hydroxylated monoclinic ZrO₂(1̄11) with 4.5×10¹⁴ bridging OH/cm², after adsorbing 0.8×10¹⁴ HCl/cm² (surface unit cell of 1.33 nm²) was studied in r²SCAN+rVV10 (remark: a rebuilt layer, which a real surface needn't reach; from a provisional projection), where its mean Cl-Zr ICOHP (added Cl bonded to 1 Zr) equals -3.10 eV and its mean Cl-Zr bond order ICOBI (added Cl bonded to 1 Zr) equals 0.49.